DFT results

formula & case & theory & remark & result \\
\hline
bare (111)-oriented aluminum surface & ordered monolayer of the thiol C12H26S (R-SH → RS* + ½ H2, R = dodecyl), coverage 4.15 molecules nm⁻², 2 per surface cell & r2SCAN+rVV10 on rev-vdW-DF2 geometries & not checked against measurements; a thicker slab binds a little more weakly & ΔE_rxn per molecule (vs uncoated surface + gas, negative if favourable) -2.09 eV \\
hydroxylated (1̄11) surface of monoclinic HfO₂, with 2.3 terminal and 2.3 bridging OH per square nanometre & ordered monolayer of the aminosilane C16H37NSi (O-H* + R-SiMe2(NMe2) → O-SiMe2R* + HNMe2, R = dodecyl), coverage 2.29 molecules nm⁻², 1 per surface cell & rev-vdW-DF2 & not checked against measurements & ΔE_rxn per molecule (vs uncoated surface + gas, negative if favourable) -1.81 eV; monolayer formation energy per unit area from the uncoated surface and the gas (negative if favourable) -4.2 eV/nm² \\